GGA-PBEsol gives tetragonal CaCo₄Sn₆ (space group No. 121) a bulk modulus of 110 GPa.
GGA-PBEsol predicts that GaB3P4 (space group Amm2) has a bulk modulus of 125 GPa.
PET-OMat-S (machine-learned potential) gives triclinic RbSbS₂ (space group No. 2) a bulk modulus of 14 GPa.
GGA-PBEsol gives triclinic Cu₂C₃S₃ (space group No. 2) a bulk modulus of 60 GPa.
GGA-PBEsol predicts that inverse Heusler Fe₂CoGe has a bulk modulus of 226 GPa.
r²SCAN gives trigonal Co₄PdNi (space group No. 156) a bulk modulus of 208 GPa.
PET-OMAD-S (machine-learned potential) predicts that rhombohedral CaZnPH (space group No. 166) has a bulk modulus of 63 GPa.
GGA-PBEsol predicts that trigonal Mg₆Pd₂Cu (space group No. 164) has a bulk modulus of 67 GPa.